First-principles data

Task: estimate the r²SCAN result for O7Si2SrZr (C2, no. 5) (at T = 300 K).
Answer: κ_lat 3.7 W/m-K, lattice thermal conductivity κ_pure of isotopically pure material 3.7 W/m-K, κph with boundary scattering for 100 nm grains 2.9 W/m-K, lattice contribution to the thermal diffusivity 1.7 mm²/s, CV 2.19 MJ/(m³ K) and heat-capacity-weighted mean anharmonic linewidth relative to frequency (%) 2.1